4H-CSi, Be_Si-Sc_Si associate, 4H polytype, charge 0, spin 1/2, on the quasi-cubic site of Si and the quasi-cubic site of Si, about C1 symmetry, nucleus: Sc with 5 C at 2.12 to 2.91 Å, part of the defect, 3.79 Å from the atom with the most spin | r2SCAN on HSE06 geometries (remark: not checked against measurements; the sign means little, as η is near 1) | scandium-45 quadrupole coupling constant (QCC): -6.38 MHz
baddeleyite (O2Zr), Sc_Zr, charge +1, spin 1, about C1 symmetry, nucleus: Sc with 7 O at 2.10 to 2.22 Å, part of the defect, 2.16 Å from the atom with the most spin | DD-PBE0 on HSE06 geometries (remark: not checked against measurements; a lower, rearranged state exists; the sign means little, as η is near 1) | scandium-45 quadrupole coupling constant (QCC): 9.15 MHz